Calculated properties

r2SCAN run on CdAg2SiTeSe3 [Cm] finished: ρ = 5.53 g/cm³, signed distance to the hull of all other phases (positive above) = 51 meV atom⁻¹, atomisation energy per atom = 3.04 eV per atom
r2SCAN run on CdTl2GeS4 [I-42m], (110) surface (remark: may be polar) finished: surface formation energy = 0.59 J/m2